Within SevenNet-l3i5+D3(BJ) (machine-learned potential), the point defect V_{S} (q = 0) (site 2 of 2) in ordered CdS₀.₂₅Se₀.₇₅ (P3m1) (vs. pure elements, 48 atoms/cell) is found to have an E_f of 2.84 eV.
The point defect Heᵢ (q = 0) in ZnInF₅ (C2/c) (vs. pure elements, 28 atoms/cell) was studied in DFT-HSE06 (remark: doubtful: it includes the strain energy of another functional's geometry), where its E_f equals 0.41 eV.
Within DFT-HSE06, the point defect V_{Pd} (q = 0) in SrPdZnGa (R3m) (vs. pure elements, 32 atoms/cell) (remark: doubtful: it includes the strain energy of another functional's geometry) is found to have an E_f of 1.92 eV.
The point defect V_{Br} (q = 0) in RuBr₃ (P6₃/mcm) (24-atom supercell, Ru-rich conditions) was studied in BEEF-vdW (remark: doubtful: it includes the strain energy of another functional's geometry), where its E_f equals 1.31 eV.
The point defect In_{Ga} (q = 0) (site 2 of 4) in ordered In₀.₅Ga₀.₅P (R3m) (vs. pure elements, 48 atoms/cell) was studied in MACE-MPA-0 (machine-learned potential), where its E_f equals 0.30 eV.
Within vdW-DF-C09, the point defect V_{C} (q = 0) in TlCrC₂O₆ (R-3) (vs. pure elements, 30 atoms/cell) (remark: doubtful: it includes the strain energy of another functional's geometry) is found to have an E_f of 3.04 eV.
Within vdW-DF2, a neutral Rb vacancy in RbSnCl3 (R-3) (30-atom cell, from the pure elements) (remark: doubtful: it includes the strain energy of another functional's geometry) is found to have an E_f of 4.61 eV.
The point defect V_{As} (q = 0) (site 2 of 7) in In₄GaAl₂As₇ (Cm) (vs. pure elements, 42 atoms/cell) was studied in DFT-PBEsol (remark: doubtful), where its E_f equals 2.58 eV.
Within DFT-PBEsol, the point defect V_{O} (q = 0) in KGeO₆I (P312) (vs. pure elements, 27 atoms/cell) is found to have an E_f of 1.47 eV.
Within DFT-PBEsol, the point defect V_{Ac} (q = 0) (next to 1 N and 3 O) in Ac₂NOCl (P3m1) (vs. pure elements, 30 atoms/cell) (remark: doubtful) is found to have an E_f of 7.85 eV.
Within MACE-MPA-0 (machine-learned potential), a neutral Cu-on-Ag antisite in AgCuAl3 (I4mm) (45-atom cell, from the pure elements) is found to have an E_f of -0.06 eV.
Within PET-OMAD-S (machine-learned potential), a neutral H interstitial in Ti3ZnN (P63/mmc) (30-atom cell, from the pure elements) is found to have an E_f of -0.43 eV.